GAM predicts that Ti2BiSb3 in Fmm2, no. 42 (+0.5% biaxial strain in the (001) plane) has a density of states within about 0.2 eV of the Fermi energy of 0.470 states/eV per atom, a strain energy of 0.107 meV/atom and a mean in-plane normal stress in the tension-positive convention of 0.847 GPa.
DFT-r2SCAN predicts that Au3Al in I4/mmm, no. 139 (on the lattice of Pd3Al) has a density of states within about 0.2 eV of the Fermi energy of 0.252 states/eV per atom and an average v_F of 13.22 10⁵ m/s.
DFT-PBEsol gives Ru2CoPt4Cu in P4/mmm (-1.5% biaxial strain in the (001) plane) a density of states within about 0.2 eV of the Fermi energy of 1.133 states/eV per atom, a DOS spin polarization near E_F of -6.42 %, a largest local magnetic moment (spin contribution) of 1.817 μB, a MAE density (easy axis if positive) of -1.403 MJ/m³, a μ_orb of the most magnetic element of 0.040 μB and a strain energy of 8.009 meV/atom.
DFT-PBEsol predicts that Zr2PdSi2 in Immm, no. 71 (+3% uniaxial strain along [010]) has a density of states within about 0.2 eV of the Fermi energy of 0.619 states/eV per atom, a strain energy of 9.337 meV/atom and an applied uniaxial stress (σ > 0 for tension) of 5.967 GPa.
v2-sregTM gives Sc3Rh2Pt in P4/mmm, no. 123 (-3% biaxial strain in the (001) plane) (remark: doubtful: the k-mesh, or the interpolation on it, may be too coarse) a density of states within about 0.2 eV of the Fermi energy of 0.401 states/eV per atom.
DFT-PBEsol gives WGeO4 in P4/mmm, no. 123 a density of states within about 0.2 eV of the Fermi energy of 0.541 states/eV per atom.
DFT-r2SCAN gives PdNi5 in P-62m, no. 189 a density of states within about 0.2 eV of the Fermi energy of 1.359 states/eV per atom, a DOS spin polarization near E_F of -80.10 %, a G_VRH of 72.33 GPa, an E_VRH of 193.8 GPa, a single-crystal elastic constant C11 of 328.8 GPa and a single-crystal elastic constant C12 of 164.4 GPa.
LAK predicts that Ir5Ni in Amm2 (at 4 GPa) has a density of states within about 0.2 eV of the Fermi energy of 1.260 states/eV per atom.
AM05 predicts that Y2C electride in R-3m, no. 166 has a density of states within about 0.2 eV of the Fermi energy of 0.927 states/eV per atom and an average v_F of 2.286 10⁵ m/s.
DFT-r2SCAN predicts that TiMo6Cr in Cmmm, no. 65 has a density of states within about 0.2 eV of the Fermi energy of 0.466 states/eV per atom.
DFT-PBEsol predicts that Mn2CoAuSb2 in P-4m2, no. 115 has a density of states within about 0.2 eV of the Fermi energy of 0.302 states/eV per atom, a DOS spin polarization near E_F of 88.02 % and a largest local magnetic moment (spin contribution) of 3.550 μB.
rev-vdW-DF2 predicts that ZrTi5AlAs2 in Amm2, no. 38 has a density of states within about 0.2 eV of the Fermi energy of 0.460 states/eV per atom.
DFT (LDA) predicts that CaRh5 in P6/mmm, no. 191 has a density of states within about 0.2 eV of the Fermi energy of 1.491 states/eV per atom.
DFT-PBEsol gives ordered In0.5Ga0.5Bi in I-42d, no. 122 (+1.2% biaxial strain in the (001) plane) a density of states within about 0.2 eV of the Fermi energy of 0.087 states/eV per atom, a strain energy of 1.345 meV/atom and a mean in-plane normal stress in the tension-positive convention of 0.576 GPa.
DFT-HSE06 gives hexagonal close-packed Al a density of states within about 0.2 eV of the Fermi energy of 0.356 states/eV per atom and an average v_F of 16.96 10⁵ m/s.
DFT-r2SCAN gives Ba4AsS3 in Pm-3m, no. 221 (+1.2% biaxial strain in the (111) plane) a density of states within about 0.2 eV of the Fermi energy of 0.556 states/eV per atom, a strain energy of 1.767 meV/atom and a mean in-plane normal stress in the tension-positive convention of 0.746 GPa.